r²SCAN+rVV10 predicts that the etch step NF3(g) → F (on 1 Ni) + NF2 (on 1 Ni) (NF3 breaking its N-F bond) on bare NiO(100) (1.38 nm² cell) (remark: no Hubbard U) has a Bader charge of the reacting Ni atom at the transition state of 1.30 e, a Bader charge of the reacting O atom at the transition state of -1.23 e, a Bader charge of the reacting N atom at the transition state of 0.70 e and a Bader charge of the reacting F atom at the transition state of -0.41 e.